DFT results

| Compound | Space group | Case | Theory | Result | lab value |
|---|---|---|---|---|---|
| NbAs | I41md | +1% biaxial strain in the (001) plane | DFT (PBEsol) | unit-cell parameter a 3.473 Å; unit-cell parameter c 11.48 Å; volumetric mass density 8.049 g cm⁻³; nearest-neighbor distance averaged over all atoms 2.609 Å; minimum first-shell distance around As 2.609 Å; largest As–ligand distance in the first coordination shell 2.624 Å | unstrained NbAs (NbAs type, I41md): a = 3.452, c = 11.68 Å; unstrained NbAs (tetragonal, I41md): density 7.93 g/cm³ |
| mercurous bromide | I4/mmm | -1.6% uniaxial strain parallel to [100] | HSE06@PBE | computed bandgap energy 2.68 eV | - |
| PtPdSi₂ | Pmc2₁ | +3.6% (010) biaxial strain | SevenNet-0 (machine-learned potential) | energy relative to the unstrained structure 12.67 meV per atom; mean in-plane normal stress in the tension-positive convention 3.599 GPa | - |
| TaWC₂ | P4/mmm | -1.5% (001) biaxial strain | PET-OMAD-S (machine-learned potential) | wavenumber of the lowest-lying optical phonon at the Brillouin zone centre (negative if imaginary) -132.3 cm^-1 | - |
| GaAl2F9 | P4/mmm | -0.5% uniaxial strain along [110] | SevenNet-l3i5 (machine-learned potential) | volume 12.6 Å³ per atom | - |
| RuIr2Co | C2/m | - | MACE-MPA-0 (machine-learned potential) | volume 13.6 Å³ per atom | - |
| VCoSi | F-43m | - | GW (G0W0 from PBEsol) | computed bandgap energy 0.81 eV | - |
| W₃TiSi₈ | Immm | - | PET-OMat-S (machine-learned potential) | volume 13.8 Å³ per atom | - |